1. dimerized Si(100) (2×1) with a monolayer of H, one on each dimer atom, Cu atom (in C5HCuF6O2; bonded to 2 O, and to 3 Si of the surface) of the adsorbed product of the step Si-H* + Cu(hfac)2 → Si-Cu(hfac)* + Hhfac, adsorbed at a surface density of 0.85 × 10¹⁴ per cm²: HSE06 ΔSCF on r2SCAN+rVV10 geometries (remark: not checked against measurements; the product may have lower forms; less sure for a transition metal in a compound) core-level Cu 2p3/2 binding-energy shift (relative to Cu bonded to 2 O and 2 C in gaseous Cu(hfac)(vtms)) -2.16 eV
2. clean Cu$_{2}$O(111) surface, surface Cu atom (bonded to O, and to Cl of the adsorbate; 0.7 Å below the adsorbate-free surface's top heavy atom; Cu-O 1.85 Å, Cu-adsorbate Cl 2.10 Å) beside reacted Si(nPr)Cl3 (split into C3H7Cl2Si (on Cu and O) and Cl (on Cu)), adsorbed at a surface density of 0.81 × 10¹⁴ per cm²: HSE06 ΔSCF on r2SCAN+rVV10 geometries (remark: its lab check passed, but had no case like this; another termination may be more stable; the surface is metastable, as it has a lower form; includes a rearrangement of the slab; other products may be lower; less sure for a transition metal in a compound) Cu 2p3/2 chemical shift referenced to the substrate's own Cu 2p3/2 line 0.33 eV
3. bare Rh(111), Cu atom (in C5H7CuO2; bonded to 2 O, and to 3 Rh of the surface) of the adsorbed product of the step Cu(acac)2 → Cu(acac)* + acac*, coverage 1.01 per nm²: r2SCAN ΔSCF on r2SCAN+rVV10 geometries (remark: not checked against measurements; the product may have lower forms; less sure for a transition metal in a compound) core-level Cu 2p3/2 binding-energy shift (relative to Cu bonded to 2 O and 2 C in gaseous Cu(hfac)(vtms), after adding the adsorbate-free surface's work function) -3.00 eV, initial-state part of the Cu 2p3/2 shift (relative to Cu bonded to 2 O and 2 C in gaseous Cu(hfac)(vtms), after adding the adsorbate-free surface's work function) -0.17 eV, final-state (screening) part of the Cu 2p3/2 shift (relative to Cu bonded to 2 O and 2 C in gaseous Cu(hfac)(vtms), after adding the adsorbate-free surface's work function) -2.83 eV
4. clean Ir(111), Cu atom (in C5H7CuO2; bonded to 2 O, and to 3 Ir of the surface) of the adsorbed product of the step Cu(acac)2 → Cu(acac)* + acac*, adsorbed at a surface density of 0.98 × 10¹⁴ per cm²: PBEsol ΔSCF on r2SCAN+rVV10 geometries (remark: not checked against measurements; the product may have lower forms; less sure for a transition metal in a compound) core-level Cu 2p3/2 binding-energy shift (relative to Cu bonded to 2 O and 2 C in gaseous Cu(hfac)(vtms), after adding the adsorbate-free surface's work function) -2.31 eV